First-principles data

* hafnium zirconium tungsten nitride (Hf$_2$ZrW$_3$N$_6$) (P3, No. 143): r2SCAN meta-GGA average DOS within approximately ±0.4 eV of the Fermi level 0.146 states/eV per atom, ΔE$_{mix}$ vs. P-6 HfWN$_2$ and P-6 ZrWN$_2$ 2.448 meV per atom
* chalcopyrite GaCuSe$_2$ (I-42d, No. 122), (110) face, 4.0-Å-thick slab: DFT-LDA (remark: doubtful: it includes the strain energy of another functional's geometry) E$_{surf}$ 0.6 J m-2
* TiO2(B) (C2/m), (100) surface, 17.5 Å film: DFT (PBEsol) ionisation energy 7.5 eV [lab value: TiO2 (phase not stated): ionisation energy = 7.3 eV]
* TiHfCSi (Pmc2$_1$, No. 26), (010) face, 9.6-Å-thick slab: r2SCAN meta-GGA vacuum work function 4.0 eV
* ruthenium nickel germanide (RuNiGe$_2$) (P2$_1$, No. 4): PET-OMat-S (machine-learned potential) softest optical mode frequency at q = 0 (negative if unstable) 103.8 cm^-1
* Sb$_4$Se$_3$Te$_3$ (Cm, No. 8): r2SCAN+rVV10 (remark: doubtful: the gap is so narrow that the bands may be crossed or inverted) calculated E$_g$ 0.1 eV [lab value: Sb2Se1.5Te1.5 (alloy): optical gap = 0.09 eV (optical properties)]
* InGaSSe (P3m1), sheet, 3 layers: HSE06@PBE calculated E$_g$ 1.6 eV
* niobium chromium phosphide (NbCrP) (Pnma, No. 62): DFT (PBE) magnetic moment per atom 0.5 μ_B/atom
* NaLiSiH6 (F-43m), (110) surface, 7.5 Å film: DFT (PBE) calculated E$_g$ 1.7 eV
* titanium vanadium oxide (TiVO$_4$) (P-42$_1$m, No. 113), Ta incorporated on the vanadium sublattice, 1 out of 4: r2SCAN meta-GGA average DOS within approximately ±0.4 eV of the Fermi level 0.202 states/eV per atom, spin polarization near the Fermi level 99.63 %, total spin magnetic moment of the cell 4 μB, largest on-site spin moment 1.332 μB
* BiSbS$_3$ (R3m, No. 160), 2D sheet, 1L: PBE+D3(BJ) (remark: doubtful) ionisation energy 6.0 eV
* osmium ruthenium boride (OsRuB$_4$) (Pmm2, No. 25), (110) face, 9.7-Å-thick slab: DFT (PBE) vacuum work function 5.4 eV